First-principles data

Task: estimate the r²SCAN+D3(BJ) result for Te2As2Se (space group R-3m).
Answer: electron effective mass 0.10 m0

Task: estimate the DFT (PBEsol) result for wolframite NiWO4 (+1% equibiaxial strain in (010)) (remark: doubtful: the gap is so narrow that the bands may be inverted).
Answer: electron effective mass 0.83 m0

Task: estimate the HSE06 hybrid DFT result for RbYIn2Br6 (rubidium yttrium indium bromide) (space group R3) (with the lattice vectors of RbYIn2Cl6).
Answer: electron effective mass 1.80 m0

Task: estimate the DFT (PBEsol) result for Ca2LaTaO6 (calcium lanthanum tantalum oxide) (space group R-3).
Answer: electron effective mass 0.76 m0

As measured, unstrained SnO2 (P42/mnm) has an electron mass of 0.3 m_e (density-of-states).
Q: What does HSE06 hybrid DFT give for rutile SnO2 (space group P42/mnm) (+3% equibiaxial strain in (100))?
A: The electron effective mass is 0.21 m0.

Q: What does DFT-LDA give for intermetallic CsSrBi (space group P4/nmm) (under an applied pressure of 3 GPa)?
A: The electron effective mass is 0.18 m0.

Q: What does HSE06 hybrid DFT give for SnZnSSe (space group P3m1) (+2% equibiaxial strain in (0001)) (remark: doubtful)?
A: The electron effective mass is 0.16 m0.

Task: estimate the DFT (PBEsol) result for SnGe4S2Te3 (space group Cm) (remark: doubtful: the gap is so narrow that the bands may be inverted).
Answer: electron effective mass 0.12 m0

Task: estimate the r2SCAN meta-GGA result for Cd8SeTe7 (space group Pmm2).
Answer: electron effective mass 0.09 m0

Task: estimate the r2SCAN meta-GGA result for CaS2O5 (space group C2/c) (with the lattice vectors of CaSe2O5).
Answer: electron effective mass 2.06 m0

Q: What does revTPSS give for Ag3P11 (silver phosphide) (space group Cm) (under an applied pressure of 3 GPa)?
A: The electron effective mass is 0.44 m0.

Task: estimate the SOGGA result for C46H26Br6N8O12 (space group P-1) (remark: doubtful).
Answer: electron effective mass 7.28 m0

Task: estimate the HSE06 hybrid DFT result for CdAl2O4 (space group Imma) (+4.5% biaxial strain in the (001) plane, other dimensions held).
Answer: electron effective mass 0.29 m0

Task: estimate the DFT (PBEsol) result for CsBrF6 (space group R-3m) (+1.5% [0001] uniaxial strain) (remark: doubtful).
Answer: electron effective mass 2.71 m0

Task: estimate the DFT-LDA result for C8H8OSe2 (space group P-1) (under an applied pressure of 2 GPa) (remark: doubtful).
Answer: electron effective mass 3.47 m0

Q: What does vdW-DF-cx give for C7H9N (space group Fdd2) (remark: doubtful)?
A: The electron effective mass is 2.86 m0.

Task: estimate the rev-vdW-DF2 result for PbHg2S2Se (space group C2) (with the lattice vectors of CdHg2S2Se) (remark: doubtful).
Answer: electron effective mass 0.28 m0

Q: What does MVS give for Ca5P8 (calcium phosphide) (space group C2/m)?
A: The electron effective mass is 0.49 m0.

Q: What does r2SCAN meta-GGA give for a sheet of InSiTe3 (+3% biaxial strain in its plane) (remark: doubtful: two programs disagree under PBEsol)?
A: The electron effective mass is 0.35 m0.

Task: estimate the r2SCAN meta-GGA result for Ba2TlNbO6 (space group R-3) (+0.8% uniaxial strain along [0001]).
Answer: electron effective mass 0.35 m0

As measured, InS (orthorhombic, Pnnm) at ambient pressure has an electron mass of 0.4 m_e.
Task: estimate the rev-vdW-DF2 result for InS (space group P63/mmc) (at 8 GPa) (remark: doubtful).
Answer: electron effective mass 0.14 m0

Q: What does HISS+SOC give for zinc-blende MgSe (applied [001]–[110] shear of +1.12%)?
A: The electron effective mass is 0.21 m0.

Task: estimate the DFT (PBEsol) result for LuBiH2O2S2 (space group Pm).
Answer: electron effective mass 0.58 m0

Q: What does HSE06 hybrid DFT give for CsSbTe2 (space group R3m)?
A: The electron effective mass is 0.16 m0.